Computed values

Crystal & Space group & Method & Real part ε1 of the complex permittivity for 633 nm light & Dielectric loss factor ε″ at 633 nm wavelength \\
\hline
rhombohedral CaAg3 & R-3m & DFT (r2SCAN) & -14 & 4.6 \\
tetragonal Zr5Ru4In & P4/mmm & DFT (r2SCAN) & 3.1 & 26 \\
tetragonal Sr2Pt4GaAl3 & P-4m2 & DFT (r2SCAN) & -12 & 15 \\
Zr3Rh2PdZnIn2 & Amm2 & DFT (r2SCAN) & 5.4 & 24 \\